Simulation summary

According to r2SCAN-L, CuPN₂ [I4̄2d] has a volume of 9.6 A^3/atom.